First-principles data

Q: What does r2SCAN give for potassium barium arsenide (KBaAs) (F-43m)?
A: The formation enthalpy is -0.98 eV atom⁻¹.

Q: What does HSE06 give for ordered Mo<sub>0.5</sub>W<sub>0.5</sub>CuRh (Imm2) (remark: doubtful: it includes the strain energy of another functional's geometry)?
A: The formation enthalpy is 0.28 eV atom⁻¹.

Task: estimate the RPA@r2SCAN result for YAlO3 (R-3c).
Answer: formation enthalpy -3.68 eV atom⁻¹
In experiments on YAlO3 (perovskite, Pnma), the formation enthalpy is -1813.4 kJ/mol (298 K).

Q: What does SCAN+rVV10 give for Ca3FeN3 (Cmcm) (remark: doubtful: it includes the strain energy of another functional's geometry)?
A: The formation enthalpy is -1.00 eV atom⁻¹.

Task: estimate the SCAN+rVV10 result for aluminum zirconium oxide (Al<sub>2</sub>ZrO<sub>5</sub>) (Cmcm).
Answer: formation enthalpy -3.50 eV atom⁻¹

Q: What does PBEsol give for Ag<sub>3</sub>Sn<sub>4</sub> intermetallic (P-3m1)?
A: The formation enthalpy is 0.04 eV atom⁻¹.

Q: What does optB88-vdW give for Sc<sub>3</sub>CuPt intermetallic (P2/m) (remark: doubtful: it includes the strain energy of another functional's geometry)?
A: The formation enthalpy is -0.62 eV atom⁻¹.

Q: What does PBEsol give for TiCu<sub>2</sub>Al intermetallic (P6<sub>3</sub>/mmc)?
A: The formation enthalpy is -0.27 eV atom⁻¹.

Q: What does PET-OMat-S (machine-learned potential) give for Ti3MoSi2 (P-3m1)?
A: The formation enthalpy is -0.56 eV atom⁻¹.

Q: What does N12 give for Pd4Ag3Al (I4/mmm)?
A: The formation enthalpy is -0.32 eV atom⁻¹.

Q: What does PET-OMat-S (machine-learned potential) give for Ti<sub>2</sub>Al<sub>3</sub>Ru<sub>3</sub> intermetallic (R-3m)?
A: The formation enthalpy is -0.41 eV atom⁻¹.

Task: estimate the r2SCAN result for Mg<sub>2</sub>GeO<sub>4</sub> (Cmc2<sub>1</sub>).
Answer: formation enthalpy -2.51 eV atom⁻¹

Q: What does MACE-MPA-0 (machine-learned potential) give for Zr4N3 (R3m)?
A: The formation enthalpy is -1.49 eV atom⁻¹.

Task: estimate the r2SCAN result for Y<sub>3</sub>IrZn<sub>2</sub> intermetallic (P4/mmm).
Answer: formation enthalpy -0.59 eV atom⁻¹

Q: What does BLYP give for IrCo4Al5 (P4/mmm)?
A: The formation enthalpy is -0.67 eV atom⁻¹.

Task: estimate the r2SCAN+rVV10 result for Ge<sub>3</sub>Bi<sub>2</sub>Se<sub>3</sub>Te<sub>3</sub> (R3m).
Answer: formation enthalpy -0.16 eV atom⁻¹

Task: estimate the SevenNet-l3i5 (machine-learned potential) result for Cd<sub>2</sub>GeO<sub>4</sub> (Pbam).
Answer: formation enthalpy -1.30 eV atom⁻¹

Task: estimate the WC result for barium indium germanide (Ba<sub>3</sub>In<sub>2</sub>Ge<sub>4</sub>) (C2/m) (remark: doubtful: it includes the strain energy of another functional's geometry).
Answer: formation enthalpy -0.61 eV atom⁻¹

Task: estimate the PBEsol result for TiV<sub>3</sub>C<sub>2</sub>N<sub>2</sub> (P-6m2).
Answer: formation enthalpy -0.78 eV atom⁻¹

Task: estimate the MACE-MPA-0 (machine-learned potential) result for ZrPd<sub>5</sub>Zn intermetallic (P4/mmm).
Answer: formation enthalpy -0.57 eV atom⁻¹

Q: What does PBEsol give for In<sub>3</sub>NP<sub>2</sub> (P3m1)?
A: The formation enthalpy is 0.01 eV atom⁻¹.

Q: What does r2SCAN give for TiNiPtAl (F-43m)?
A: The formation enthalpy is -0.85 eV atom⁻¹.

Q: What does r2SCAN give for ordered Al<sub>0.25</sub>In<sub>0.75</sub>P<sub>0.25</sub>Sb<sub>0.625</sub>As<sub>0.125</sub> (Cm)?
A: The formation enthalpy is -0.27 eV atom⁻¹.

Q: What does r2SCAN give for ordered Hg<sub>0.4</sub>Zn<sub>0.6</sub>Se<sub>0.6</sub>Te<sub>0.4</sub> (R3m)?
A: The formation enthalpy is -0.47 eV atom⁻¹.